First-principles data

Hf2SSe2Te (P3m1)
functional: r2SCAN+D3(BJ)
ΔH_f: -1.48 eV/atom

ordered Mg0.75Hg0.25S (Cmmm, orthorhombic)
functional: r²SCAN
ΔH_f: -1.22 eV/atom

La4Se3O (Pm-3m, cubic)
functional: LDA
ΔH_f: -2.08 eV/atom

CdZnPb2As4 (I-4)
functional: r²SCAN
ΔH_f: -0.10 eV/atom

LaRuSi3 (I4mm, tetragonal)
functional: mBEEF
ΔH_f: -0.66 eV/atom

Zr2O (P42/mnm, tetragonal)
functional: GGA-PBEsol
ΔH_f: -1.88 eV/atom

ordered Ge0.5Sn0.5O2 (P21/c, monoclinic)
functional: WC
remark: doubtful: it includes the strain energy of another functional's geometry
ΔH_f: -1.58 eV/atom

CdZn3SnO6 (R3m, rhombohedral)
functional: r2SCAN+D3(BJ)
ΔH_f: -1.51 eV/atom

W3NbC4 (Cmm2, orthorhombic)
functional: GGA-PBEsol
ΔH_f: -0.23 eV/atom

Ni3Al2Bi (P-6m2, hexagonal)
functional: GGA-PBEsol
ΔH_f: -0.26 eV/atom

Zr3PtAl3Si2 (P-62m, hexagonal)
functional: GGA-PBEsol
ΔH_f: -0.85 eV/atom

CrPt4 (I4/m, tetragonal)
functional: SevenNet-l3i5 (machine-learned potential)
remark: not the ground state
ΔH_f: -0.19 eV/atom